Compound, System, Functional, Remark, Result
monoclinic HfO₂(010) sandwiched between Mo(110) electrodes with 5.6 additional O atoms/nm², O atom (bonded to 2 Hf at 2.00 to 2.07 Å and 1 Mo at 2.20 Å; 2.8 Å from the defect's centre; 2.0 Å into the monoclinic HfO2(010) from the electrode's outer plane) at Si on Mo's site (0.4 Å into the electrode from the electrode's outer plane) in a stack, PBEsol ΔSCF on r²SCAN geometries, atoms' shifts narrowly missed their lab check; one small model of the interface; includes a wider rearrangement of the stack; the oxide's binding energies are probably too high, "O 1s BE (vs. EF, calibrated to one measured line) 530.35 eV"
fluorinated (1̄11) face of monoclinic-phase HfO₂ carrying 18.3 fluorine atoms per square nanometer, "surface O atom (bonded to 3 Hf; 3.2 Å below the adsorbate-free surface's top heavy atom; one of 3 alike) beside intact adsorbed HfCp(NMe2)3, coverage = 0.76/nm2", HSE06 ΔSCF on r²SCAN+rVV10 geometries, "its lab check passed, but had no case like this; the surface is metastable, as it has a lower form; a bond of the surface opens", "O 1s BE (vs. E_vac of the adsorbate-free surface, one-point calibration to experiment) 537.68 eV; O 1s binding energy shift relative to the substrate peak -0.27 eV"